{"formula": "Ag6F8Sr", "sg": "R-3", "case": "uniaxial [1-100] strain of +3%", "xc": "PET-MAD-S 1.6 (machine-learned potential)", "volume per atom [Å³ per atom]": 15.6}
{"formula": "BaCu2In", "sg": "R3m", "xc": "r²SCAN", "electronic density of states near the Fermi level (within about 0.2 eV) [states/eV per atom]": 0.514, "average vF [10⁵ m/s]": 5.029, "orientationally averaged unscreened plasma frequency [eV]": 4.541, "in-plane Drude plasma frequency [eV]": 5.345, "Drude plasma energy ħω_p along the c axis [eV]": 2.173, "direction-averaged ρλ [10⁻¹⁶ Ω m²]": 19.64}
{"formula": "calcium pyroantimonate", "sg": "P-1", "xc": "r²SCAN", "lowest optical phonon frequency at Γ (imaginary shown as negative) [cm-1]": 65.01, "⟨ε∞⟩": 3.312, "directionally averaged long-wavelength refractive index": 1.820}
{"formula": "Co3IrNb4", "sg": "I4/mmm", "case": "-4.5% axial strain along [110] at fixed cross-section", "xc": "PET-MAD-S 1.6 (machine-learned potential)", "lowest optical phonon frequency at Γ (imaginary shown as negative) [cm-1]": 47.58}